Simulation summary

Task: estimate the r²SCAN result for fcc Cu(100) with an Al coverage of 7.8 atoms/nm², randomly deposited and annealed (mean value from 2 model surfaces, 102 Å² per periodic surface cell) (remark: the added atoms have clustered).
Answer: mean Cu-Al bond length between added atoms and substrate 2.55 Å